DFT results

Calculations on interstitial Ru in diamond cubic Si (Fd-3m) (in its lowest form at each charge) with HSE06 hybrid DFT yield a (0/-1) charge transition level above the VBM at -1.5% hydrostatic volume change of 1.105 eV and a (0/-1) charge transition level above the VBM at +1.5% hydrostatic volume change of 1.159 eV.
With LAK ΔSCF on r2SCAN geometries, we obtain for a Ga atom (neighbours O at 1.81, 1.83 and 1.90 Å; H at 1.59 Å; nearest metal Ga at 3.07 Å; 1.59 Å from the defect) at interstitial H (charge -1; as H on metal; nearest metals Ga at 1.6 Å, In at 2.2 Å, Ga at 3.0 Å, Zn at 3.0 Å and Ga at 3.3 Å) in amorphous indium gallium zinc oxide with an atomic ratio of In:Ga:Zn = 2:3:1 (remark: not checked against measurements; a learned potential made the glass; usually not the lowest form at this charge; includes a lasting rearrangement of the glass; without the cell's charged background, about 0.2 eV higher per unit of positive charge) a core-electron binding energy shift ΔCEBE of Ga 2p from the Ga mean in the defect-free film of -0.32 eV.
With transition-state theory on rev-vdW-DF2//r2SCAN+rVV10, we obtain for the reaction Ru(EtCp)2 → Ru(EtCp)* + EtCp* (Ru(EtCp)2 = bis(ethylcyclopentadienyl)ruthenium) at a full inhibitor layer of ethanol (bound by EtOH → C2H5O* + ½ H2; 6.7 per nm²) on bare W(110) surface (lateral cell area 1.48 nm², under 10 Pa of gas) (remark: not checked against measurements; from a constrained structure, not a true saddle; the inhibitors move aside, over an unknown barrier; with estimated vibrations) a log10 of the rate constant from the adsorbed state in s⁻¹ at 250 °C of -58.7.
Calculations on MoCl5 adsorbed on a full inhibitor layer of butanethiol (bound by BuSH + OH* → C4H9S* + H2O; 3.1 per nm²) on a-Ta2O5 slab with 4.7 surface OH per nm² (supercell area of 1.27 nm²) with transition-state theory on r2SCAN+rVV10 (remark: not checked against measurements; one patch of a glass that a learned potential made; other bonds change too; the slab has a lower form; with estimated vibrations) yield an Arrhenius activation energy Ea,des for desorption of the intact molecule, T = 400 °C of 1.25 eV, a log10 of the pre-exponential factor for molecular desorption in s⁻¹ at 400 °C of 16.9, a log10 of the molecular desorption rate constant in s⁻¹ at 250 °C of 4.8, a log10 of the molecular desorption rate constant in s⁻¹ at 400 °C of 7.6 and a log10 of the molecular desorption rate constant in s⁻¹ at 550 °C of 9.2.